Br₆CdMn₂, S atom occupying a Br lattice site in a sheet, 1 out of 24
functional: HSE06 hybrid DFT
EA: 6.13 eV

Br₄Cl₂ReTl₂(110) (C2/m), 11.5 Å thin film
functional: optB86b-vdW
remark: not the ground state
EA: 5.04 eV

AgInSe₂(11-20) (R3m), 8.6 Å thin film
functional: vdW-DF-C09
EA: 4.69 eV

aragonite CaCO3 (Pnma), (001) surface, 11.9 Å film
functional: MS-PBEl
EA: 0.64 eV